Computed values

ωB97M-V//PBE0-D3(BJ) predicts that the gas-phase reaction Si5H12 → Si(SiH3)3 + SiH3 has a bond dissociation enthalpy at 298 K of 309.2 kJ mol⁻¹, a Gibbs free energy change of the reaction at 298 K and 1 bar of 257 kJ mol⁻¹, a Gibbs free energy change of the reaction at 500 K and 1 bar of 220 kJ mol⁻¹ and a Gibbs free energy change of the reaction at 700 K and 1 bar of 184 kJ mol⁻¹. r2SCAN+rVV10 gives Pb substituting for B in free-standing single-layer h-BN (remark: depends on the cell's size; not checked against measurements) a formation energy when neutral (from fcc Pb and α-B) of 6.83 eV. ωB97M-V//ωB97X-D3(BJ) predicts that H loss from GeHI⁺ to give GeI⁺ in the gas phase (remark: not checked against measurements) has a reaction energy for dissociation at 0 K of 1.00 eV. RPBE + transition-state theory with r2SCAN vibrations gives Hf on Si's site paired with one Si vacancy in Hf2Si (I4/mcm) (remark: the same calculation in r2SCAN missed its lab check on diffusion in compounds) a base-10 logarithm of the c-axis defect diffusivity in cm²/s at 300 °C of -20.9.